RbZnLuBr6 (P312) by DFT-HSE06 → elastic constant C13 8.84 GPa, elastic constant C33 13.19 GPa, elastic constant C44 4.86 GPa, Poisson's ratio (Hill average) 0.320, longitudinal speed of sound in a polycrystal 2.288 km/s, transverse speed of sound in a polycrystal 1.177 km/s
Ca2Ag3 (Immm) by optB88-vdW → density of states within about 0.2 eV of the Fermi level 0.461 states/eV per atom
CrSe2 (Cmcm) by rVV10+SOC → largest spin moment on one atom 0.975 μB, largest orbital moment on one atom, in size 0.002 μB
In3Ga3AlP7 (R3m) by DFT-PBEsol → formation energy -0.32 eV/atom
RbLi2Bi (Pmmn) by DFT-r2SCAN (remark: doubtful) → hole mass (harmonic mean over directions) 0.255 m_e
Ti3GaC (Cmcm), uniaxially strained by -1.6% along [001] by DFT-r2SCAN → longest distance from Ti to its first shell of neighbours 2.115 Å, mean transverse strain 0.381 %
TaNb3Ni2 (Fmm2) by DFT-r2SCAN → volume 15.5 Å³/atom
massicot (PbO), biaxial ε∥ = +1%, (100) plane by r2SCAN+rVV10 (remark: without LO-TO splitting) → highest zone-center phonon 445 cm-1
Pd5Ga (P-62m) by DFT-r2SCAN → Drude plasma energy (mean over directions) 4.479 eV, Drude plasma energy (in the basal plane) 4.645 eV, Drude plasma energy (along c) 4.128 eV, resistivity times mean free path, ρλ (mean over directions) 11.57 10⁻¹⁶ Ω m², resistivity times mean free path, ρλ (in the basal plane) 10.03 10⁻¹⁶ Ω m², resistivity times mean free path, ρλ (along c) 16.71 10⁻¹⁶ Ω m²
Cu2SnTe3 (Imm2), biaxial ε∥ = +1%, (010) plane by AM05 → theoretical band gap 0.00 eV
BaCaAg2Sn2 (Imm2), under biaxial strain of -2.25% in the (100) plane, other dimensions fixed by DFT-r2SCAN → theoretical band gap 0.00 eV
AuCuGa4 (P4/mmm) by DFT-HSE06 (remark: doubtful: it includes the strain energy of another functional's geometry) → formation energy -0.15 eV/atom
MgZn3Se3Te (P3m1), biaxial ε∥ = -0.5%, (11-20) plane by DFT-r2SCAN → theoretical band gap 1.10 eV
V3W2 (Fmmm) by DFT-PBEsol → density of states within about 0.4 eV of the Fermi level 1.033 states/eV per atom
Ni2AgZn (Fm-3m), at a pressure of 16 GPa by DFT-HSE06 → volume 11.8 Å³/atom
SrSi2-type BaSi2 by mBJ → theoretical band gap 0.33 eV [measured: BaSi2 (orthorhombic BaSi2 type, Pnma): band gap 1.3 eV (300 K, indirect)]
LaNbO4 (I41/a) by MS-B86bl → formation energy -3.10 eV/atom
MgAg2SnSe4 (I-42m), -0.5% biaxial strain in the (100) plane by DFT-HSE06 → theoretical smallest direct gap 1.048 eV, energy relative to the unstrained cell 0.173 meV/atom, mean in-plane stress, positive in tension -0.199 GPa
Sn4S5Te3 (P3m1) by BEEF-vdW (remark: doubtful: it relaxed to a cell whose proportions differ from the given one's by over 8%) → theoretical band gap 0.00 eV
Ti3NbPt2 (P4/mmm) by DFT-HSE06 → density of states within about 0.4 eV of the Fermi level 0.790 states/eV per atom, highest zone-centre vibration of the computed cell 304.4 cm⁻¹
LaYInCd (F-43m) by DFT-PBEsol (remark: without LO-TO splitting) → highest zone-center phonon 130 cm-1
TaNbW2BC (P1) by DFT-PBEsol → formation energy -0.35 eV/atom
Ti3Pt4 (I4/mmm), -0.8% uniaxial strain along [100] by DFT-HSE06 → lowest optical phonon at the zone centre (negative if imaginary) 66.03 cm⁻¹
Sr2MgAl (R3m) by r2SCAN+SOC → volume 39.8 Å³/atom
TiZn2 (P-62m) by DFT-PBEsol (remark: doubtful) → resistivity at 300 K 46.5 μΩ cm
CdSiS3 (R-3) by DFT-r2SCAN → mean electronic relative permittivity 7.672, long-wavelength refractive index (mean over directions) 2.770
InAlGa2As4 (Cm) by DFT-PBEsol → volume 24.0 Å³/atom
In5AlP4Bi2 (P3m1) by v2-sregTM → density of states within about 0.4 eV of the Fermi level 0.164 states/eV per atom
Al4As3Sb (Pmm2), at a pressure of 1.5 GPa by DSH → theoretical smallest direct gap 1.550 eV
AuAgSb4 (P2/m) by PET-OMAD-S (machine-learned potential) → bulk modulus 72 GPa
Cs2RbGaF6 (R-3) by DFT-r2SCAN (remark: doubtful) → theoretical smallest direct gap 7.204 eV
MgScPt (I4mm), using the MgScNi cell parameters by r2SCAN+rVV10 → density of states within about 0.2 eV of the Fermi level 0.544 states/eV per atom, mean Fermi velocity 5.329 10⁵ m/s, Drude plasma energy (mean over directions) 5.408 eV, Drude plasma energy (in the basal plane) 5.226 eV, Drude plasma energy (along c) 5.754 eV, resistivity times mean free path, ρλ (mean over directions) 10.88 10⁻¹⁶ Ω m²